## V6ZnAu (space group Pm-3)
DFT (PBEsol) results
density of states N(E) averaged over approximately EF ± 0.2 eV: 1.622 states/eV per atom
near-EF spin polarization: 12.96 %
isotropic shear modulus μ (Hill approximation): 74.06 GPa
E_Hill: 197.4 GPa
elastic stiffness coefficient c11: 341.5 GPa
elastic stiffness coefficient c12: 124.2 GPa

## SrRh₃Ga₂ (space group P6/mmm)
AM05 results
remark: doubtful
density of states N(E) averaged over approximately EF ± 0.2 eV: 0.545 states/eV per atom